DFT results

a-HfO₂ on monolayer MoS₂, added F atom (bonded to 2 Hf at 2.07 to 2.18 Å with an angle of 100°; 1.0 Å into the amorphous HfO2 from the interface) at an O vacancy with added F (charge +1; 1.0 Å into the amorphous HfO2 from the interface) in a stack by r²SCAN ΔSCF on HSE06+D3(BJ) geometries (remark: atoms' shifts narrowly missed their lab check; one small model of the interface) => F 1s BE with respect to the VBM of monolayer MoS₂ (calibrated to one measured peak) 684.10 eV
clean In₀.₅Ga₀.₅As(110), F atom (bonded to As of the surface) of reacted XeF2 (split into Xe (with no bond to the surface), F (on Ga) and F (on As)), 0.69 nm⁻² coverage by HSE06 ΔSCF on r²SCAN+rVV10 geometries (remark: its lab check passed, but had no case like this; the alloy is an ordered stand-in; other products may be lower) => binding energy E_b of the fluorine 1s level with respect to the vacuum level of the surface without adsorbates (calibrated to one measured line) 689.17 eV
clean TiN(100), F atom (bonded to Ti of the surface; one of 3 alike) of reacted SF4 (split into FS (on Ti) and 3 × F (on Ti)), 0.86 nm⁻² coverage by RPBE ΔSCF on r²SCAN+rVV10 geometries (remark: its lab check passed, but had no case like this; other products may be lower) => BE(F 1s) relative to the Fermi edge with single-line experimental calibration 683.81 eV
bare hexagonal La2O3(0001), F atom (in F4S; bonded to S; F-S 1.58 Å) of reacted SF6 (split into F4S (on La) and 2 × F (on La)), coverage 0.83 per nm² by PBEsol ΔSCF on r²SCAN+rVV10 geometries (remark: its lab check passed, but had no case like this; other products may be lower; a little less sure, as it converged slowly) => binding energy E_b of the fluorine 1s level with respect to the vacuum level of the surface without adsorbates (calibrated to one measured line) 692.63 eV
(0001) surface of AlN with three fluorine atoms for every four outermost aluminum atoms, surface F atom (bonded to Al; level with the adsorbate-free surface's top heavy atom; one of 5 alike) beside intact adsorbed WF6, 1.00 nm⁻² coverage by HSE06 ΔSCF on r²SCAN+rVV10 geometries (remark: its lab check passed, but had no case like this; the slab has an unscreened polarization field; the slab's own field lowers the top's lines by roughly 0.55 eV against the substrate's; a bond of the surface opens) => binding energy E_b of the fluorine 1s level with respect to the vacuum level of the surface without adsorbates (calibrated to one measured line) 690.09 eV
amorphous Si2N2O with 1.7 NH2, 3.4 OH and 3.4 NH per nm², F atom (bonded to Hf; one of 2 alike) of intact adsorbed HfF4, coverage 0.85 per nm² by r²SCAN ΔSCF on r²SCAN+rVV10 geometries (remark: its lab check passed, but had no case like this; one small patch, and a learned potential made the glass; the surface is metastable, as it has a lower form) => binding energy E_b of the fluorine 1s level with respect to the vacuum level of the surface without adsorbates (calibrated to one measured line) 689.51 eV
bare (0001)-oriented β-Si₃N₄ surface, F atom (bonded to C, and to Si of the surface) of intact adsorbed octafluorocyclobutane, 0.67 nm⁻² coverage by HSE06 ΔSCF on r²SCAN+rVV10 geometries (remark: its lab check passed, but had no case like this; the surface is metastable, as it has a lower form; at best metastable, as a reacted form is lower) => binding energy E_b of the fluorine 1s level with respect to the vacuum level of the surface without adsorbates (calibrated to one measured line) 694.86 eV
Al₂O₃ on In₀.₅Ga₀.₅As(001) (As-term.), added F atom (bonded to 1 Al at 1.74 Å; 0.1 Å into the amorphous Al2O3 from the interface) at an As dangling bond (backed by one Al, one Ga and one In) with added F (charge -1; spin moment 1 μB; 0.3 Å into the In0.5Ga0.5As from the interface) in a stack by PBEsol ΔSCF on HSE06 geometries (remark: atoms' shifts narrowly missed their lab check; one small model of the interface; the alloy is an ordered stand-in; the mean of any spin-split line; the passivant doesn't stay bonded at the defect; the defect has rebonded away from its first site) => F 1s BE referenced to the In₀.₅Ga₀.₅As VBM (calibrated to a single experimental peak) 684.14 eV
Si(100)-(2×1), with one OH and one H on each dimer, and every OH on the same side of the row, F atom (bonded to Ta; F-Ta 1.85 Å) of intact adsorbed TaF5, coverage 0.85 per nm² by HSE06 ΔSCF on r²SCAN+rVV10 geometries (remark: its lab check passed, but had no case like this; the surface is metastable, as it has a lower form; less sure, as electrons probably drifted into a level that the hole pulls down) => binding energy E_b of the fluorine 1s level with respect to the vacuum level of the surface without adsorbates (calibrated to one measured line) 690.87 eV
clean monoclinic HfO₂(1̄11) surface, F atom (bonded to 2 Hf of the surface) of the adsorbed product of the step WF6 → WF5* + F*, 0.76 nm⁻² coverage by HSE06 ΔSCF on r²SCAN+rVV10 geometries (remark: its lab check passed, but had no case like this; the product may have lower forms) => binding energy E_b of the fluorine 1s level with respect to the vacuum level of the surface without adsorbates (calibrated to one measured line) 689.29 eV
OH/H-terminated Ge(100)-(2×1) (one of each per dimer, all OH on the same side of the dimer row), F atom (bonded to Ge of the surface) of reacted XeF2 (split into Xe (with no bond to the surface) and 2 × F (on Ge)), 0.78 nm⁻² coverage by HSE06 ΔSCF on r²SCAN+rVV10 geometries (remark: its lab check passed, but had no case like this; other products may be lower) => binding energy E_b of the fluorine 1s level with respect to the vacuum level of the surface without adsorbates (calibrated to one measured line) 689.27 eV
model 4 of the polar SiO₂/4H-SiC interfaces, added F atom (bonded to 1 Si at 1.64 Å; 1.7 Å into the amorphous SiO2 from the interface at the Si face (0001) of 4H-SiC) at a regular C-C bond with added F (charge -1; 0.2 Å into the 4H-SiC from the interface at the Si face (0001) of 4H-SiC) in a stack by PBEsol ΔSCF on HSE06 geometries (remark: atoms' shifts narrowly missed their lab check; one small model of the interface; the passivant doesn't stay bonded at the defect) => binding-energy separation between the F 1s core level and the 4H-SiC VBM (calibrated with one measured line) 683.44 eV